{"compound": "hydroxylated monoclinic HfO2(-111) surface (2.3 terminal OH/nm², 2.3 bridging OH/nm²)", "system": "Hf atom (in C9H21HfO3; bonded to 3 O, and to 2 O of the surface) of the adsorbed product of the step O-H* + Hf(OiPr)4 → O-Hf(OiPr)3* + iPrOH, coverage = 0.76/nm2", "method": "r2SCAN on r2SCAN+rVV10 geometries", "remark": "the product may have lower forms", "ground-state q_Bader(Hf) [e]": 2.55, "Bader charge of Hf with the core hole (hole charge included) [e]": 2.69, "Bader electrons gained by the adsorbate upon core-hole creation (overestimates the charge transfer)": 0.40}
{"compound": "α-cristobalite SiO2(101) with 4.9 Q³ silanols/nm²", "system": "Hf atom (in C9H24HfN3; bonded to 3 N, and to 2 O of the surface) of the adsorbed product of the step O-H* + Hf(NEtMe)4 → O-Hf(NEtMe)3* + HNEtMe, coverage = 0.61/nm2", "method": "r2SCAN on r2SCAN+rVV10 geometries", "remark": "the product may have lower forms", "ground-state q_Bader(Hf) [e]": 2.43, "Bader charge of Hf with the core hole (hole charge included) [e]": 2.46, "Bader electrons gained by the adsorbate upon core-hole creation (overestimates the charge transfer)": 0.21}